First-principles data

| Compound | Space group | Functional | Remark | Formation energy from the elements [eV atom⁻¹] |
|---|---|---|---|---|
| CrW₃C₂N₂ | P3m1 | PET-OMat-S (machine-learned potential) | - | -0.21 |
| TiIr | Pm-3m | rSCAN | doubtful: it includes the strain energy of another functional's geometry | -0.82 |
| TiAl5TaFe2 | Cm | DFT (r2SCAN) | - | -0.19 |
| Sc₂GeS₄ | Fd-3m | DFT (LDA) | doubtful: it includes the strain energy of another functional's geometry | -1.52 |
| InSiTe₃ | C2/m | DFT (r2SCAN) | doubtful: it includes the strain energy of another functional's geometry | -0.30 |
| LaNbS4 | I41/a | DFT (PBEsol) | - | -1.33 |
| Sc₅YN₆ | P4/mmm | DFT (PBEsol) | - | -2.02 |
| Cu₄InSn₂Sb | I4/mmm | DFT (r2SCAN) | - | 0.25 |